Computed values

formula & symmetry & case & functional & remark & result \\
\hline
the reaction SiI2N(CH3)2* → N(CH3)2* + SiI2* on Si-terminated Mo3Si(110) & - & - & harmonic transition-state theory on optB88-vdW//rev-vdW-DF2 & the same calculation in rev-vdW-DF2 missed its lab check on barriers & log10 of the forward rate constant in s⁻¹ (200 °C) 3.5; log10 of the forward rate constant in s⁻¹ (300 °C) 4.9; log10 of the forward rate constant in s⁻¹ (400 °C) 5.9; log10 of the backward rate constant in s⁻¹ (300 °C, per site at unit coverages) 7.7 \\
CuCl2(001) & - & reaction Cu* + 2 Cl* + PMe3(g) → Cu vacancy + CuCl2(PMe3)(g) at a top Cu atom (originally bonded to 4 Cl), 1.67 nm² supercell & RPBE//r2SCAN+rVV10 & not checked against measurements; a lower magnetic state may exist; its electronic state is in doubt & overall reaction energy per atom removed -0.10 eV \\
Si & - & Ni–Al defect pair (Ni(i)–Al(Si)), charge 0, spin 1/2, about Cs symmetry, nucleus: Si with 1 Ni at 2.32 Å and 4 Si at 2.35 to 2.45 Å, 2.32 Å from the atom with the most spin & DD-PBE0 on HSE06 geometries & - & net spin on the atom (in its Voronoi cell) 0.060 electrons \\
4H-CSi & P6_3mc & Cu at the Si position, 2b site, CN = 4 (C), d_avg = 1.89 Å & DFT-HSE06 & less sure for a partly filled d or f shell; the host's gap may be too narrow; this method missed its lab check & transition level above valence band (+1/0) 0.13 eV; transition level below conduction band (+1/0) 3.01 eV; transition level above valence band (0/-1) 1.28 eV; transition level below conduction band (0/-1) 1.86 eV; transition level above valence band (-1/-2) 1.86 eV; transition level below conduction band (-1/-2) 1.28 eV \\
gaseous InBr3(OMe2) & - & name: tribromo(dimethyl ether)indium & ωB97M-V//ωB97X-D3(BJ) & not checked against measurements & vertical ionization energy 10.23 eV; adiabatic ionization energy 9.41 eV; vertical electron affinity 0.36 eV; adiabatic electron affinity (the anion is in loosely held pieces) 1.66 eV; anion vertical detachment energy (the anion is in loosely held pieces) 3.52 eV \\
polar o-phase HfO2 with Zr on 50% of cation sites, the dopants occupying neighbouring cation planes one after another, perpendicular to the Pca2_1 c axis & - & unclamped Hf16Zr16O64 supercell, homogeneous polarization inversion that interconverts the polar and nonpolar layers & HSE06 on r2SCAN+rVV10 geometries & another path to the same state is lower & computed band gap (at the transition state) 6.3 eV \\
sixth transition state in the aqueous cleavage of the Si-N bond of Si(NH2)2F-NHSiH3 (a cluster model of silicon nitride) by water (helped by NH4⁺) & - & 3 further explicit waters, etchant at 1 mol/L, associative path; at this point: 2 H transfers & ωB97M-V/SMD//B3LYP-D4 & - & Si-N Wiberg bond order (bond to the leaving group) 0.53; intrinsic atomic orbital charge on the central Si 1.81 e; intrinsic atomic orbital charge on the leaving N -1.04 e \\
gaseous ZrCp(OiPr)3 & - & - & PBE0-D3(BJ) & - & shortest Zr-C distance (centre to ligand) 2.535 Å; longest Zr-C distance (centre to ligand) 2.552 Å; Zr-O distance (centre to ligand) 1.932 Å; intrinsic atomic orbital charge on the central Zr 1.51 e; Bader charge on the central Zr 2.51 e \\
gaseous ScI2(OH) & - & name: hydroxodiiodoscandium & CCSD(T)//ωB97X-D3(BJ) & not checked against measurements; probably a little low, as the bonds to iodine come out too short & vertical electron affinity 1.19 eV; anion vertical detachment energy 1.61 eV \\
Mo(110), with half a layer of O in threefold hollows (2×1) & - & C atom (bonded to H and 2 C, and to Mo of the surface) of intact adsorbed (benzene)(1,3-cyclohexadiene)ruthenium, coverage 0.89 per nm² & RPBE ΔSCF on r2SCAN+rVV10 geometries & its lab check passed, but had no case like this; partly dissociated, with a bond stretched by over 18%; at best metastable, as a reacted form is lower & core-level C 1s binding energy (from the Fermi level, calibrated to one measured line) 283.95 eV \\
a-SiO2 with a surface OH coverage of 4.1 per nm² & - & reaction O-H* + HfCp2Me2 → O-Hf(C5H5)2Me* + CH4 (HfCp2Me2 = bis(cyclopentadienyl)dimethylhafnium), surface cell area 1.45 nm², p = 10 Pa & transition-state theory on r2SCAN+rVV10 & not checked against measurements; one patch of a glass that a learned potential made; the slab has a lower form & Arrhenius activation energy of desorption of the gaseous product (250 °C) 0.05 eV; log10 of the prefactor of desorption of the gaseous product in s⁻¹ (250 °C) 12.6; log10 of the rate constant of desorption of the gaseous product in s⁻¹ (250 °C) 12.1 \\
Ni & - & vacancy-mediated Pt diffusion on the Ni sublattice, path: the lowest for long-range travel & RPBE & a rival form or path lies close; this method missed its lab check & migration volume (positive if pressure raises the barrier) 1.4 Å³; slope of the migration barrier with tensile biaxial strain in the (111) plane (minimum over orientations) -38 meV/%; slope of the migration barrier with tensile biaxial strain in the (111) plane (maximum over orientations) -5 meV/%; slope of the migration barrier with tensile strain under uniaxial stress along [100] (minimum over orientations) -88 meV/%; slope of the migration barrier with tensile strain under uniaxial stress along [100] (maximum over orientations) 38 meV/% \\